First-principles data

Task: estimate the PBE+D3(BJ) result for Cl6LuY (C2) (-1% strain applied along the [100] axis).
Answer: unit-cell edge length a 6.701 Å, b-axis lattice constant 11.74 Å, c lattice constant 6.374 Å, ρ 3.366 g/cm³, mean nearest-neighbor separation 2.599 Å and shortest Cl–X distance (X in the first shell) 2.590 Å

Q: What does GGA-PBE give for CrIP (P-6m2)?
A: The magnetic moment is 0.84 μ_B/atom.